DFT results

Formula  Symmetry  Case  Theory  Remark  Result
CuLaSrTe₃  P2₁/m, monoclinic  (010) surface, 8.7 Å slab  WC  doubtful: it includes the strain energy of another functional's geometry  surface formation energy 0.60 J/m2
ordered In₀.₅Ga₀.₅S₀.₅Se₀.₅  R3m, rhombohedral  v_In[0] (next to 1 Ga and 3 S), pure-element reservoirs, 32-atom supercell  r2SCAN+D3(BJ)  -  E_f 3.79 eV
AuPdZr₄  P4/mmm, tetragonal  Au_Pd[0], pure-element reservoirs, 24-atom supercell  PET-MAD-S 1.6 (machine-learned potential)  -  E_f 0.11 eV
InAg₃Ca  I4mm, tetragonal  -  r2SCAN  -  volume per atom 22.6 Å^3/atom